Simulation summary

At the r2SCAN+rVV10 level, ZnMnTe₂ (R3m) shows a distance to the next valence band of its spin of 0.16 eV.